DFT-PBEsol gives a neutral N interstitial in WMo3 (P2/m) (32-atom cell) a density of states within about 0.4 eV of the Fermi energy of 0.646 states/eV per atom.

WC predicts that a neutral Sb-on-In antisite defect in Ga2InP2Sb (Cm, #8) (36 atoms/cell) has a calculated energy gap between occupied and unoccupied states of 0.123 eV.

DFT-PBEsol gives Al3In2PdY3 (P-62m, #189) a compression modulus of 86 GPa.

MGGAC gives Al3Co3Li3NbTa2 (Imm2, #44) (remark: doubtful) a hole eff. mass (directional harmonic avg.) of 0.410 m₀.

vdW-DF-C09 predicts that the (100) surface of CsRbSb2S4 (C2) (15.8 Å film) has an ionization energy of 4.11 eV.

DFT (LDA) predicts that AlB2-type B2W (P6/mmm, #191) has a density of states within about 0.4 eV of the Fermi energy of 0.456 states/eV per atom.

EV93 gives Ga5Al2N5P2 (Cm) a calculated band gap of 0.37 eV.

MEAM (force field) gives CrNi5 (P-62m, #189) (remark: without LO-TO splitting) a maximum zone-center phonon frequency (no LO-TO splitting) of 285 cm^-1.

r²SCAN+SOC gives Hf substituting for Ca in CaIn3 (P63/mmc) (1 in 6) a density of states within about 0.4 eV of the Fermi energy of 0.446 states/eV per atom.

HISS+SOC gives SSe2Zn3(100) (I-4m2, #119) (5.9 Å thick) an electron affinity (EA) of 3.21 eV.

DFT-PBEsol gives Cu substituting for Pd in MoPd2 (I4/mmm) (1 in 18) an energy of substitution of 0.48 eV.

DFT-PBEsol gives CoHf2Si2 (C2/m, #12) a V/N of 15.2 Å³/atom.

DFT-HSE06 gives RhTa5(010) (Cmmm, #65) (20.3 Å thick) a work function Φ of 4.83 eV.

DFT-r2SCAN gives substitutional Li on the Cu site in Ba2CuO4Zn (P4/mmm, #123) (1 out of 4) a cell parameter a of 3.880 angstrom, a unit cell dimension c of 9.242 angstrom, a ⟨d_NN⟩ (dopant site, 4-fold coordination) of 2.027 angstrom and a relative variation of the volume per atom of -0.507 %.

DFT-PBEsol predicts that Al4Cu7Ga (P-1, #2) has a lowest zone-center optical phonon frequency (negative if imaginary) of 100.6 cm^-1.

DFT-r2SCAN predicts that CsF12KOs2 (R-3m, #166) has a magnetic moment of 0.38 μB/atom.